Computed values

At the HSE level, Sn_Ga near the a-Al₂O₃/a-InGa₃Zn₂O₈ interface (layer: amorphous InGa₃Zn₂O₈, distance from interface 1: 0.7 Å, bonded atoms: 4 O) (remark: one site in one model; shallow levels aren't counted; includes a wider rearrangement of the stack) shows a stable charge with the Fermi level at the VBM of amorphous InGa3Zn2O8 of 1 e and a stable charge with the Fermi level at the CBM of amorphous InGa3Zn2O8 of -1 e.
At the HSE level, Zn_Hf near the a-HfO₂/a-InGa₃Zn₂O₈ interface (layer: amorphous HfO₂, distance from interface 2: 5.6 Å, bonded atoms: 7 O) (remark: one site in one model; shallow levels aren't counted; includes a wider rearrangement of the stack) shows a stable charge with the Fermi level at the VBM of amorphous InGa3Zn2O8 of 2 e and a stable charge with the Fermi level at the CBM of amorphous InGa3Zn2O8 of -2 e.